According to MACE-MPA-0 (machine-learned potential), Sc₂HfO (space group P6₃/mmc, #194) has a C44 of 56.78 GPa, a polycrystalline Poisson's ratio ν (Hill average) of 0.261, a polycrystalline longitudinal sound velocity of 5.506 km/s, a transverse sound velocity vt of the polycrystalline aggregate of 3.134 km/s and a Debye characteristic temperature from elastic data of 402.6 K.
According to PET-OMAD-S (machine-learned potential), RbMgP (space group P4/nmm, #129) has a C44 of 13.04 GPa, a polycrystalline Poisson's ratio ν (Hill average) of 0.223, a polycrystalline longitudinal sound velocity of 4.178 km/s, a transverse sound velocity vt of the polycrystalline aggregate of 2.494 km/s and a Debye characteristic temperature from elastic data of 276.9 K.
At the MACE-MPA-0 (machine-learned potential) level, SrCoCuGa₂ (space group P4/mmm, #123) shows a C44 of 16.59 GPa, a polycrystalline Poisson's ratio ν (Hill average) of 0.283, a polycrystalline longitudinal sound velocity of 4.287 km/s, a transverse sound velocity vt of the polycrystalline aggregate of 2.360 km/s and a Debye characteristic temperature from elastic data of 288.7 K.
According to PBEsol, RuGe₄ (space group P3₁21, #152) has a C44 of 57.55 GPa, a polycrystalline Poisson's ratio ν (Hill average) of 0.340, a polycrystalline longitudinal sound velocity of 4.688 km/s, a transverse sound velocity vt of the polycrystalline aggregate of 2.308 km/s and a Debye characteristic temperature from elastic data of 299.5 K.
At the PET-OMat-S (machine-learned potential) level, V₂NbGa₂ (space group P4/mbm, #127) shows a C44 of 96.97 GPa, a polycrystalline Poisson's ratio ν (Hill average) of 0.381, a polycrystalline longitudinal sound velocity of 5.359 km/s, a transverse sound velocity vt of the polycrystalline aggregate of 2.350 km/s and a Debye characteristic temperature from elastic data of 318.6 K.
According to PBEsol, WPd₄ (space group I4/m, #87) has a C44 of 132.7 GPa, a polycrystalline Poisson's ratio ν (Hill average) of 0.328, a polycrystalline longitudinal sound velocity of 5.171 km/s, a transverse sound velocity vt of the polycrystalline aggregate of 2.619 km/s and a Debye characteristic temperature from elastic data of 358.2 K.
According to PET-OMAD-S (machine-learned potential), Ti₄TaC₅ (space group I4/m, #87) (on the lattice of Zr4TaC5) has a C44 of 121.8 GPa, a polycrystalline Poisson's ratio ν (Hill average) of 0.169, a polycrystalline longitudinal sound velocity of 6.581 km/s, a transverse sound velocity vt of the polycrystalline aggregate of 4.152 km/s and a Debye characteristic temperature from elastic data of 589.5 K.
At the MACE-MPA-0 (machine-learned potential) level, Zr₂PtNiGe₂ (space group R3m, #160) shows a C44 of 59.50 GPa, a polycrystalline Poisson's ratio ν (Hill average) of 0.331, a polycrystalline longitudinal sound velocity of 5.284 km/s, a transverse sound velocity vt of the polycrystalline aggregate of 2.654 km/s and a Debye characteristic temperature from elastic data of 335.0 K.
At the PET-OMAD-S (machine-learned potential) level, LuZrInAl (space group P4mm, #99) shows a C44 of 65.05 GPa, a polycrystalline Poisson's ratio ν (Hill average) of 0.271, a polycrystalline longitudinal sound velocity of 4.212 km/s, a transverse sound velocity vt of the polycrystalline aggregate of 2.361 km/s and a Debye characteristic temperature from elastic data of 282.8 K.
At the PBEsol level, TaFe₂Al (space group P4/mmm, #123) shows a C44 of 112.4 GPa, a polycrystalline Poisson's ratio ν (Hill average) of 0.266, a polycrystalline longitudinal sound velocity of 6.082 km/s, a transverse sound velocity vt of the polycrystalline aggregate of 3.434 km/s and a Debye characteristic temperature from elastic data of 488.1 K.
At the SevenNet-0 (machine-learned potential) level, BeZn₄Se₂Te₃ (space group R3m, #160) shows a C44 of 11.68 GPa, a polycrystalline Poisson's ratio ν (Hill average) of 0.362, a polycrystalline longitudinal sound velocity of 3.610 km/s, a transverse sound velocity vt of the polycrystalline aggregate of 1.680 km/s and a Debye characteristic temperature from elastic data of 190.8 K.
At the WC level, Mg (magnesium) (space group I4/mmm, #139) shows a C44 of 35.16 GPa.